{"formula": "orthorhombic BaCaGe2Ni3", "sg": "Pmma, orthorhombic", "xc": "r2SCAN meta-GGA", "volume-normalised absorption cross-section of a small spherical particle in water over 400–700 nm [μm²/μm³]": 26, "volume-normalised absorption cross-section of a small spherical particle in water over 700–1350 nm [μm²/μm³]": 5.9}
{"formula": "Ti5Co", "sg": "P63/mmc", "xc": "r2SCAN meta-GGA", "volume-normalised absorption cross-section of a small spherical particle in water over 400–700 nm [μm²/μm³]": 13, "volume-normalised absorption cross-section of a small spherical particle in water over 700–1350 nm [μm²/μm³]": 4.1}
{"formula": "Y2NiCu4Ga3", "sg": "P-4m2", "xc": "r2SCAN meta-GGA", "volume-normalised absorption cross-section of a small spherical particle in water over 400–700 nm [μm²/μm³]": 31, "volume-normalised absorption cross-section of a small spherical particle in water over 700–1350 nm [μm²/μm³]": 3.9}
{"formula": "orthorhombic AgAl3Cu4", "sg": "Pmma, orthorhombic", "xc": "r2SCAN meta-GGA", "volume-normalised absorption cross-section of a small spherical particle in water over 400–700 nm [μm²/μm³]": 13, "volume-normalised absorption cross-section of a small spherical particle in water over 700–1350 nm [μm²/μm³]": 5.0}
{"formula": "tetragonal Mo4V4W3", "sg": "I4/mmm, tetragonal", "xc": "r2SCAN meta-GGA", "volume-normalised absorption cross-section of a small spherical particle in water over 400–700 nm [μm²/μm³]": 10, "volume-normalised absorption cross-section of a small spherical particle in water over 700–1350 nm [μm²/μm³]": 3.9}
{"formula": "trigonal MgS16Ti8", "sg": "P-3m1, trigonal", "xc": "r2SCAN+rVV10", "volume-normalised absorption cross-section of a small spherical particle in water over 400–700 nm [μm²/μm³]": 15, "volume-normalised absorption cross-section of a small spherical particle in water over 700–1350 nm [μm²/μm³]": 3.9}
{"formula": "orthorhombic Co2Fe", "sg": "Cmmm, orthorhombic", "xc": "r2SCAN meta-GGA", "volume-normalised absorption cross-section of a small spherical particle in water over 400–700 nm [μm²/μm³]": 15, "volume-normalised absorption cross-section of a small spherical particle in water over 700–1350 nm [μm²/μm³]": 5.9}
{"formula": "tetragonal PdRu2Zn9", "sg": "P4/mmm, tetragonal", "xc": "r2SCAN meta-GGA", "volume-normalised absorption cross-section of a small spherical particle in water over 400–700 nm [μm²/μm³]": 19, "volume-normalised absorption cross-section of a small spherical particle in water over 700–1350 nm [μm²/μm³]": 6.3}